First-principles data

| Compound | Symmetry | Method | Incompressibility [GPa] |
|---|---|---|---|
| MnCoPt2Ni2 | P2/m | r2SCAN meta-GGA | 193 |